First-principles data

Calculations on Ge–Ge bond oxidation in GeH2(OH)-GeH3 (a germanium cluster model) by H2O2 in aqueous solution (stepwise oxidation mechanism, 3 additional explicit waters, etchant concentration 1 mol/L) with r²SCAN-D4/SMD//B3LYP-D4 (remark: this method missed its lab check) yield a Gibbs energy change ΔG for forming the prereaction complex from the separated reactants at 25 °C of 14.9 kJ mol⁻¹, a Gibbs energy of the addition intermediate at 25 °C measured from the isolated reactants of 77.3 kJ mol⁻¹, a G(TS2) − G(separated reactants) at 25 °C (TS2: Ge–O formation, Ge–Ge and O–O cleavage) of 104.5 kJ mol⁻¹ and a G(product complex) − G(separated reactants) at 25 °C of -352.3 kJ mol⁻¹.
Calculations on the aqueous cleavage of the Ge-O bond of Ge(OH)3-OGeH3 (a cluster model of GeO2) by OH⁻ (3 further explicit waters, etchant at 1 mol/L, associative path) with ωB97M-V/C-PCM//B3LYP-D4 (remark: this method missed its lab check) yield a Gibbs energy change ΔG for forming the prereaction complex from the separated reactants at 25 °C of -10.2 kJ mol⁻¹, a first transition-state free energy with respect to infinitely separated reactants (germanium–oxygen bond formation and hydrogen transfer, 25 °C) of 13.3 kJ mol⁻¹, a Gibbs energy of the addition intermediate at 25 °C measured from the isolated reactants of -20.6 kJ mol⁻¹, a Gibbs energy at 25 °C of the second transition state, where the germanium–oxygen bond breaks, referenced to infinitely separated reactants of 15.4 kJ mol⁻¹ and a G(product complex) − G(separated reactants) at 25 °C of -1.6 kJ mol⁻¹.
With r²SCAN-D4/SMD//B3LYP-D4, we obtain for the H2F3⁻-induced splitting of the Si–N bond of the water-solvated silicon nitride cluster Si(NHSiH3)2(OH)-NHSiH3 (explicit solvation by 3 further H2O, 1 mol dm⁻³ etchant, by an associative mechanism) (remark: this method missed its lab check) a Gibbs energy change ΔG for forming the prereaction complex from the separated reactants at 25 °C of 9.1 kJ mol⁻¹, a Gibbs free energy change at 25 °C from the separated reactants to transition state 1 (Si-F bond-forming step) of 35.8 kJ mol⁻¹, a Gibbs energy of the addition intermediate at 25 °C measured from the isolated reactants of -2.6 kJ mol⁻¹ and a G(product complex) − G(separated reactants) at 25 °C of -54.1 kJ mol⁻¹.
With ωB97M-V/C-PCM//B3LYP-D4, we obtain for Si–N bond rupture upon HCl attack on the silicon nitride model compound Si(OH)3-NH2 in aqueous media (associative reaction path, 1 M etchant as a preformed complex, 3 added explicit waters) (remark: this method missed its lab check) a Gibbs energy change ΔG for forming the prereaction complex from the separated reactants at 25 °C of -33.2 kJ mol⁻¹, a Gibbs free energy change at 25 °C from the separated reactants to transition state 1 (Si-Cl bond-forming step) of -10.5 kJ mol⁻¹, a Gibbs energy of the addition intermediate at 25 °C measured from the isolated reactants of -16.8 kJ mol⁻¹, a Gibbs energy at 25 °C of the second transition state, where the silicon–nitrogen bond breaks, referenced to infinitely separated reactants of 15.6 kJ mol⁻¹ and a G(product complex) − G(separated reactants) at 25 °C of -9.0 kJ mol⁻¹.
Calculations on the aqueous oxidation of the Si-Si bond of SiF2-Si on an edge of a ten-atom cage cut from silicon and capped with H, as on a (100) face (a cluster model of silicon) by HO2⁻ (3 further explicit waters, etchant at 1 mol/L, multistep oxidation) with ωB97M-V/C-PCM//B3LYP-D4 (remark: this method missed its lab check) yield a Gibbs energy change ΔG for forming the prereaction complex from the separated reactants at 25 °C of 22.6 kJ mol⁻¹, a Gibbs energy of the addition intermediate at 25 °C measured from the isolated reactants of -53.1 kJ mol⁻¹, a second transition-state free energy at 25 °C for silicon–oxygen bond formation with hydrogen transfer and cleavage of the Si–Si and O–O bonds, referenced to infinitely separated reactants of -25.7 kJ mol⁻¹ and a G(product complex) − G(separated reactants) at 25 °C of -579.4 kJ mol⁻¹.
Calculations on the aqueous cleavage of the Si-O bond of Si(OSiH3)3-OH (a cluster model of SiO2) by H2O2 (keeping its O-O bond) (3 further explicit waters, etchant at 1 mol/L, associative path) with PBE0-D3(BJ)/SMD//B3LYP-D4 (remark: this method missed its lab check) yield a Gibbs energy change ΔG for forming the prereaction complex from the separated reactants at 25 °C of 19.9 kJ mol⁻¹, a Gibbs free energy of the first transition state (Si-O bond formation and 3 H transfers) relative to the separated reactants at 25 °C of 84.0 kJ mol⁻¹, a Gibbs energy of the addition intermediate at 25 °C measured from the isolated reactants of 70.8 kJ mol⁻¹, a Gibbs energy at 25 °C of the second transition state, where the silicon–oxygen bond breaks, referenced to infinitely separated reactants of 83.0 kJ mol⁻¹ and a G(product complex) − G(separated reactants) at 25 °C of 39.1 kJ mol⁻¹.
Calculations on the aqueous cleavage of the Si-O bond of Si(OSiH3)2F-OSiH3 (a cluster model of SiO2) by two HF (3 further explicit waters, etchant at 1 mol/L, its parts already together, associative path) with LC-ωPBE-D3(BJ)/SMD//B3LYP-D4 (remark: this method missed its lab check) yield a Gibbs energy change ΔG for forming the prereaction complex from the separated reactants at 25 °C of 35.6 kJ mol⁻¹, a first transition-state free energy with respect to infinitely separated reactants (silicon–fluorine bond formation and hydrogen transfer, 25 °C) of 63.5 kJ mol⁻¹, a Gibbs free energy at 25 °C of adduct intermediate Int1 referenced to the infinitely separated reactants of 40.5 kJ mol⁻¹, a G_rel of the 2nd TS (2 H transfers, T = 25 °C, zero at isolated reactants) of 49.3 kJ mol⁻¹, a Gibbs free energy of the second intermediate (adduct) relative to the separated reactants at 25 °C of 49.9 kJ mol⁻¹ and a ΔG(separated reactants → Si-O cleavage TS3) at 25 °C of 61.6 kJ mol⁻¹.
With LC-ωPBE-D3(BJ)/SMD//B3LYP-D4, we obtain for the aqueous cleavage of the Si-O bond of Si(OH)-O at a bridgehead of the cage Si(OSiH2O)3SiH (a cluster model of SiO2) by water (associative route in pure H₂O, 3 explicit waters in addition to the reactants) (remark: this method missed its lab check) a Gibbs energy change ΔG for forming the prereaction complex from the separated reactants at 25 °C of 16.1 kJ mol⁻¹, a Gibbs free energy change at 25 °C from the separated reactants to transition state 1 (Si-O bond-forming step) of 52.2 kJ mol⁻¹, a Gibbs energy of the addition intermediate at 25 °C measured from the isolated reactants of 47.7 kJ mol⁻¹, a G_rel of the second TS (Si–O bond rupture with 3 H transfers, 25 °C, isolated reactants = 0) of 90.1 kJ mol⁻¹ and a G(product complex) − G(separated reactants) at 25 °C of 18.3 kJ mol⁻¹.
With ωB97M-V/C-PCM//B3LYP-D4, we obtain for the aqueous oxidation of the Ge-Si bond of GeH2(SiH3)-SiH3 (a cluster model of SiGe) by H2O2 with NH3 (3 further explicit waters, etchant at 1 mol/L, its parts already together, multistep oxidation) (remark: this method missed its lab check) a Gibbs energy change ΔG for forming the prereaction complex from the separated reactants at 25 °C of 42.0 kJ mol⁻¹, a Gibbs free energy change at 25 °C from the separated reactants to transition state 1 (Si-O bond-forming step) of 64.2 kJ mol⁻¹, a ΔG for forming the first intermediate from the separated reactants at 25 °C, prior to bond cleavage of 55.5 kJ mol⁻¹, a Gibbs energy at 25 °C of the second transition state, where the germanium–silicon bond breaks, referenced to infinitely separated reactants of 81.6 kJ mol⁻¹, a G(INT2) − G(separated reactants) at 25 °C (bond cleaved, no new bond in its place) of 54.5 kJ mol⁻¹ and a G(product complex) − G(separated reactants) at 25 °C of -380.4 kJ mol⁻¹.
With ωB97M-V/C-PCM//B3LYP-D4, we obtain for the aqueous cleavage of the Ge-Ge bond of Ge(GeH3)(OH)2-GeH3 (a cluster model of germanium) by acid hydrolysis with H3O⁺ (3 further explicit waters, etchant at 1 mol/L, direct path with no adduct) (remark: this method missed its lab check; probably too high, as the hydronium must stay beside the bond) a Gibbs energy change ΔG for forming the prereaction complex from the separated reactants at 25 °C of 18.8 kJ mol⁻¹, a Gibbs energy of the transition state relative to the separated reactants (Ge-O forms, Ge-Ge breaks and H transfer, 25 °C) of 186.9 kJ/mol and a G(product complex) − G(separated reactants) at 25 °C of 32.3 kJ mol⁻¹.
Calculations on the aqueous cleavage of the Si-N bond of Si(OH)3-N(SiH3)2 (a cluster model of silicon nitride) by NH3 (3 further explicit waters, etchant at 1 mol/L, associative path) with LC-ωPBE-D3(BJ)/SMD//B3LYP-D4 (remark: this method missed its lab check) yield a Gibbs energy change ΔG for forming the prereaction complex from the separated reactants at 25 °C of 18.7 kJ mol⁻¹, a Gibbs free energy change at 25 °C from the separated reactants to transition state 1 (Si-N bond-forming step) of 116.1 kJ mol⁻¹, a Gibbs energy of the addition intermediate at 25 °C measured from the isolated reactants of 91.9 kJ mol⁻¹ and a G(product complex) − G(separated reactants) at 25 °C of 18.3 kJ mol⁻¹.
Calculations on the aqueous cleavage of the Si-C bond of Si(OH)3-CH3 (a cluster model of a low-k organosilicate) by HF with H3O⁺ (3 further explicit waters, etchant at 1 mol/L, its parts already together, associative path) with PBE0-D3(BJ)/SMD//B3LYP-D4 (remark: this method missed its lab check) yield a Gibbs energy change ΔG for forming the prereaction complex from the separated reactants at 25 °C of 15.7 kJ mol⁻¹, a Gibbs free energy of the first transition state (Si-F bond formation and 3 H transfers) relative to the separated reactants at 25 °C of 67.3 kJ mol⁻¹, a Gibbs energy of the addition intermediate at 25 °C measured from the isolated reactants of 24.1 kJ mol⁻¹, a Gibbs free energy of TS2 (Si–C bond cleavage with 2 H transfers) relative to the separated reactants at 25 °C of 154.7 kJ mol⁻¹ and a G(product complex) − G(separated reactants) at 25 °C of -79.3 kJ mol⁻¹.
Calculations on Ge–H bond cleavage by F⁻ in the germanium cluster model GeH2(GeH3)–H in aqueous solution (1 M etchant, +3 explicit H2O, direct reaction, no adduct formed) with PBE0-D3(BJ)/SMD//B3LYP-D4 (remark: this method missed its lab check) yield a Gibbs energy change ΔG for forming the prereaction complex from the separated reactants at 25 °C of 32.4 kJ mol⁻¹, a ΔG(separated reactants → TS) at 25 °C for Ge–H rupture accompanied by Ge–F formation and H transfer of 166.9 kJ mol⁻¹ and a G(product complex) − G(separated reactants) at 25 °C of 64.3 kJ mol⁻¹.
Calculations on the cleavage of the Si–H bond in the Si(SiH3)3–H cluster model of silicon by F⁻ in aqueous solution (1 M etchant, +3 explicit H2O, direct reaction, no adduct formed) with PBE0-D3(BJ)/SMD//B3LYP-D4 (remark: this method missed its lab check) yield a Gibbs energy change ΔG for forming the prereaction complex from the separated reactants at 25 °C of 38.4 kJ mol⁻¹, a ΔG(separated reactants → TS) at 25 °C for Si–H rupture accompanied by Si–F formation and H transfer of 132.6 kJ mol⁻¹ and a G(product complex) − G(separated reactants) at 25 °C of 23.7 kJ mol⁻¹.
With LC-ωPBE-D3(BJ)/SMD//B3LYP-D4, we obtain for the OH⁻-induced splitting of the Si–N bond of the water-solvated silicon nitride cluster SiF3-NHSi(OH)3 (explicit solvation by 3 further H2O, 1 mol dm⁻³ etchant, by an associative mechanism) (remark: this method missed its lab check) a Gibbs energy change ΔG for forming the prereaction complex from the separated reactants at 25 °C of -17.2 kJ mol⁻¹, a first transition-state free energy with respect to infinitely separated reactants (silicon–oxygen bond formation and hydrogen transfer, 25 °C) of -1.2 kJ mol⁻¹, a Gibbs free energy at 25 °C of adduct intermediate Int1 referenced to the infinitely separated reactants of -77.8 kJ mol⁻¹, a G(TS2) − ΣG(isolated reactants) for the Si–O bond-forming step at 25 °C of -20.4 kJ mol⁻¹, a Gibbs free energy of the second intermediate (adduct) relative to the separated reactants at 25 °C of -23.8 kJ mol⁻¹ and a Gibbs energy ΔG of transition state 3 (involving 2 hydrogen transfers) at 25 °C referenced to the reactants at infinite separation of -16.4 kJ mol⁻¹.
With ωB97M-V/C-PCM//B3LYP-D4, we obtain for the Zr-O hydrolysis step in acidic wet etching of ZrO2 (modeled by the Zr(OH)2F-OZr(OH)3 cluster) with aqueous H3O⁺ (explicit solvation by 3 extra waters, 1 molar etchant, hydrolytic mechanism) (remark: this method missed its lab check; includes the metal's uptake of water; the metal may hold too few waters; forms with a further bridge, which can be much lower, were left out) a Gibbs energy change ΔG for forming the prereaction complex from the separated reactants at 25 °C of -158.2 kJ mol⁻¹, a free energy change from the separate reactants to the Zr-O bond-breaking transition state at 25 °C of -90.1 kJ mol⁻¹ and a G(product complex) − G(separated reactants) at 25 °C of -116.8 kJ mol⁻¹.
With DLPNO-CCSD(T)/CBS//B3LYP-D4 plus ωB97M-V/SMD solvation, we obtain for the aqueous cleavage of the Si-C bond of SiF3-CH3 (a cluster model of a low-k organosilicate) by acid hydrolysis with H3O⁺ (2 further explicit waters, etchant at 1 mol/L, associative path) (remark: this method missed its lab check; probably too high, as the hydronium must stay beside the bond) a Gibbs energy change ΔG for forming the prereaction complex from the separated reactants at 25 °C of 38.2 kJ mol⁻¹, a Gibbs energy of the addition intermediate at 25 °C measured from the isolated reactants of 71.0 kJ mol⁻¹, a Gibbs energy of the second transition state relative to the separated reactants (Si-O forms, Si-C breaks and 2 H transfers, 25 °C) of 198.8 kJ/mol and a G(product complex) − G(separated reactants) at 25 °C of -25.3 kJ mol⁻¹.
With r²SCAN-D4/SMD//B3LYP-D4, we obtain for the aqueous cleavage of the Al-N bond of Al(OH)2(H2O)-NHAl(OH)2(H2O) (a cluster model of AlN) by H2O2 (keeping its O-O bond) (with 3 extra explicit water molecules and 1 M etchant, route where the new group first attaches to the metal) (remark: this method missed its lab check; includes the metal's uptake of water; the metal may hold too few waters; forms with a further bridge, which can be much lower, were left out) a Gibbs energy change ΔG for forming the prereaction complex from the separated reactants at 25 °C of -15.8 kJ mol⁻¹, a Gibbs free energy change at 25 °C from the separated reactants to transition state 1 (Al-O bond-forming step) of 5.3 kJ mol⁻¹, a relative free energy ΔG of IM1 at 25 °C (bond still intact, new ligand other than water at the metal centre, separated reactants taken as zero) of -6.1 kJ mol⁻¹, a G_rel of the 2nd TS (2 H transfers, T = 25 °C, zero at isolated reactants) of -5.3 kJ mol⁻¹, a G(INT2) − G(separated reactants) at 25 °C (bond intact, new non-aqua ligand on the metal) of -4.3 kJ mol⁻¹ and a Gibbs energy ΔG at 25 °C of transition state 3 (aluminum–nitrogen bond cleavage accompanied by hydrogen transfer) referenced to infinitely separated reactants of 42.3 kJ mol⁻¹.
Calculations on the Si-N bond-breaking reaction in wet etching of silicon nitride by aqueous HF plus H3O⁺ (cluster model SiF3-NHSiH3) (associative reaction path, 1 M etchant as a preformed complex, 3 added explicit waters) with LC-ωPBE-D3(BJ)/SMD//B3LYP-D4 (remark: this method missed its lab check) yield a Gibbs energy change ΔG for forming the prereaction complex from the separated reactants at 25 °C of 25.8 kJ mol⁻¹, a Gibbs free energy at 25 °C of adduct intermediate Int1 referenced to the infinitely separated reactants of 28.3 kJ mol⁻¹ and a Gibbs free energy of the second intermediate (adduct) relative to the separated reactants at 25 °C of -26.0 kJ mol⁻¹.
With LC-ωPBE-D3(BJ)/SMD//B3LYP-D4, we obtain for aqueous-phase scission of the gallium–phosphorus bond in Ga(OH)2(H2O)-PH2 (a molecular model for GaP) by the OH⁻ ion (explicit solvation by 2 extra waters, 1 molar etchant, hydrolytic mechanism) (remark: this method missed its lab check; includes the metal's uptake of water; the metal may hold too few waters) a Gibbs energy change ΔG for forming the prereaction complex from the separated reactants at 25 °C of -60.0 kJ mol⁻¹, a Gibbs free energy of the first transition state (Ga-O bond formation and Ga-P bond cleavage) relative to the separated reactants at 25 °C of 39.5 kJ mol⁻¹, a Gibbs energy of the intermediate relative to the separated reactants (with the bond broken and no new group other than water on the metal, 25 °C) of 14.7 kJ/mol, a TS2 free energy referenced to the free reactants (H-transfer step, T = 25 °C) of 13.0 kJ mol⁻¹ and a G(product complex) − G(separated reactants) at 25 °C of -65.0 kJ mol⁻¹.
With r²SCAN-D4/SMD//B3LYP-D4, we obtain for Al–Sb bond oxidation in Al(OH)2(H2O)-SbH2 (AlSb cluster model) by aqueous Br2 (concerted oxidation with 3 additional explicit waters, etchant concentration 1 mol L⁻¹) (remark: this method missed its lab check; includes the metal's uptake of water; the metal may hold too few waters) a Gibbs energy change ΔG for forming the prereaction complex from the separated reactants at 25 °C of -2.3 kJ mol⁻¹, a Gibbs energy of the transition state relative to the separated reactants (Sb-Br forms, Al-Sb breaks and Br-Br breaks, 25 °C) of 24.1 kJ/mol and a G(product complex) − G(separated reactants) at 25 °C of -339.3 kJ mol⁻¹.
With PBE0-D3(BJ)/SMD//B3LYP-D4, we obtain for Si–N bond rupture upon H3PO4 attack on the silicon nitride model compound Si(NH2)2F-NHSiH3 in aqueous media (explicit solvation by 6 further H2O, 1 mol dm⁻³ etchant, by an associative mechanism) (remark: this method missed its lab check) a Gibbs energy change ΔG for forming the prereaction complex from the separated reactants at 25 °C of -6.2 kJ mol⁻¹, a Gibbs free energy change at 25 °C from the separated reactants to transition state 1 (Si-O bond-forming step) of 2.8 kJ mol⁻¹, a Gibbs free energy at 25 °C of adduct intermediate Int1 referenced to the infinitely separated reactants of -44.6 kJ mol⁻¹, a TS2 free energy referenced to the free reactants (H-transfer step, T = 25 °C) of -40.4 kJ mol⁻¹, a Gibbs free energy of the second intermediate (adduct) relative to the separated reactants at 25 °C of -69.2 kJ mol⁻¹ and a free energy of the Si–O bond-forming transition state TS3 relative to the isolated reactants at 25 °C of -34.2 kJ mol⁻¹.
Calculations on the H3PO4-assisted hydrolysis of the Si–N bond of Si(OH)2-NH in the Si(OH)2NH(SiH2NH) ring (a silicon nitride cluster model) in aqueous solution (explicit solvation by 3 further H2O, 1 mol dm⁻³ etchant, by an associative mechanism) with ωB97M-V/C-PCM//B3LYP-D4 (remark: this method missed its lab check) yield a Gibbs energy change ΔG for forming the prereaction complex from the separated reactants at 25 °C of 3.5 kJ mol⁻¹, a Gibbs free energy change at 25 °C from the separated reactants to transition state 1 (Si-O bond-forming step) of 17.6 kJ mol⁻¹, a Gibbs free energy at 25 °C of adduct intermediate Int1 referenced to the infinitely separated reactants of -20.7 kJ mol⁻¹, a Gibbs free energy of the second intermediate (adduct) relative to the separated reactants at 25 °C of -6.2 kJ mol⁻¹, a G_rel of the second TS (Si–N bond rupture with 2 H transfers, 25 °C, isolated reactants = 0) of -4.9 kJ mol⁻¹ and a G(product complex) − G(separated reactants) at 25 °C of -99.5 kJ mol⁻¹.
Calculations on splitting of Si(CH3)(OH)2–OSiH3 (a cluster mimicking low-k organosilica) at the Si–O bond by H3PO4 and H3O⁺ acting together in water (associative reaction path, 1 M etchant as a preformed complex, 3 added explicit waters) with LC-ωPBE-D3(BJ)/SMD//B3LYP-D4 (remark: this method missed its lab check) yield a Gibbs energy change ΔG for forming the prereaction complex from the separated reactants at 25 °C of 8.5 kJ mol⁻¹, a first transition-state free energy with respect to infinitely separated reactants (silicon–oxygen bond formation and hydrogen transfer, 25 °C) of 72.6 kJ mol⁻¹, a Gibbs energy of the addition intermediate at 25 °C measured from the isolated reactants of 66.5 kJ mol⁻¹, a ΔG(separated reactants → TS2) for Si–O bond cleavage with transfer of hydrogen at 25 °C of 69.1 kJ mol⁻¹ and a G(product complex) − G(separated reactants) at 25 °C of 29.7 kJ mol⁻¹.